compound & symmetry & case & method & remark & q_min (lowest stable charge state) [e] \\
\hline
diamond-cubic germanium & - & Fe(Ge) defect & HSE06 & a further charge may be stable; a charge may not be stable; this method missed its lab check & -2 \\
wurtzite GaN & P63mc & interstitial P & r²SCAN with HSE06 band edges & a lower state may be missing & -1 \\
zinc blende cadmium sulphide & F-43m & Cr(i) defect & HSE06 & a lower state may be missing; a further charge may be stable; this method missed its lab check & 0.00 \\
zinc blende gallium antimonide & F-43m & C(Ga) defect & DD-RSH-CAM & this method missed its lab check & -1 \\
trigonal lithium niobate & - & Cu(Li) defect & DD-RSH-CAM & a charge may not be stable; a further charge may be stable; this method missed its lab check & -1 \\
zinc blende aluminum arsenide & F-43m & Mg(i) defect & r²SCAN with HSE06 band edges & a further charge may be stable; a lower state may be missing; the guest may have taken a host atom's site & 0.00 \\
α-aluminum oxide & - & Fe(i) defect & DD-RSH-CAM & a lower state may be missing; this method missed its lab check & -2 \\
zinc blende gallium arsenide & - & Fe(i) defect & HSE06 & a lower state may be missing; a further charge may be stable; this method missed its lab check & 0.00 \\
periclase (magnesium oxide) & - & Re(Mg) defect & HSE06 & - & -1 \\
Al7BN8 & Cm & Zr(B) defect, an ordered alloy & DD-RSH-CAM & the carriers may be the host's own; a charge may not be stable; this method missed its lab check & -2 \\
2H-molybdenum diselenide & P63/mmc & Al(i) defect & HSE06 & a lower state may be missing; a further charge may be stable; this method missed its lab check & 0.00 \\
indium aluminum nitride (InAl7N8) & Cm & Cr(In) defect, an ordered alloy & r²SCAN with HSE06 band edges & a further charge may be stable; this method missed its lab check & -1 \\
diamond cubic silicon & - & Li(Si) defect & HSE06 & a charge may not be stable & -2 \\
hexagonal La2O3 & P-3m1 & Ti on La's site & DD-RSH-CAM & a charge may not be stable; a further charge may be stable; this method missed its lab check & -5 \\
2H-tungsten diselenide & - & Sc(W) defect & r²SCAN+rVV10 with HSE06 band edges & a charge may not be stable; this method missed its lab check & -3 \\
AsIn4P3 & P-43m & Ta(i) defect, an ordered alloy & HSE06 & a lower state may be missing; this method missed its lab check & 0.00 \\
cubic diamond (carbon) & - & O(C) defect & r²SCAN with HSE06 band edges & a charge may not be stable & -2 \\
hafnium silicate & I41/amd & Ga(Si) defect & r²SCAN with HSE06 band edges & a charge may not be stable; the carriers may be the host's own; a further charge may be stable; this method missed its lab check & -3 \\
beta-gallium(III) oxide & - & Ar(i) defect & HSE06 & the carriers may be the host's own; a lower state may be missing; this method missed its lab check & 0.00 \\
B-niobium(V) oxide & - & P(O) defect, on the 4e site with 2 Nb neighbours at a mean 1.93 Å & r²SCAN with HSE06 band edges & a lower state may be missing; a further charge may be stable; this method missed its lab check & -1 \\
rhombohedral aluminium fluoride & - & Ni(i) defect & DD-RSH-CAM & a lower state may be missing; this method missed its lab check & -2 \\
In3AlAs4 & P-43m & W on Al's site, an ordered alloy & r²SCAN+rVV10 with HSE06 band edges & a further charge may be stable & 0.00 \\
3C-SiC & F-43m & Fe on Si's site & HSE06 & this method missed its lab check & -1 \\
monoclinic hafnia & P21/c & Sc(Hf) defect & HSE06 & not checked against measurements & -1 \\